NbVNi6 (P-6m2) was studied in DFT-r2SCAN, where its calculated electronic band gap equals 0.00 eV.
Sr2FeAsO6 (I4/m) (spins alternating (001) planes) was studied in PBEsol+SOC, where its calculated electronic band gap equals 0.38 eV.
As measured, unstrained In2O3 (Ia-3) has a band gap of 2.61 eV. Within DFT-r2SCAN, In2O3 (Pbcn) (+2.4% shear strain between [001] and [010]) is found to have a calculated electronic band gap of 1.54 eV.
Within DFT-PBEsol, LaMnNP (P4/nmm) (-1.5% biaxial strain in the (001) plane) is found to have a calculated electronic band gap of 0.00 eV.
Within OFR2, NbTiPt2S8 (C2/m) is found to have a calculated electronic band gap of 0.00 eV.
YCrFeCoC (Pmmm) (-4.5% biaxial strain in the (001) plane, other dimensions held) was studied in DFT-HSE06, where its calculated electronic band gap equals 0.00 eV.
In2Al3PAs4 (Imm2) was studied in DFT-r2SCAN, where its calculated electronic band gap equals 1.57 eV.
Ca6HfS8 (Fm-3m) (+1.5% uniaxial strain along [111]) was studied in OFR2, where its calculated electronic band gap equals 2.41 eV.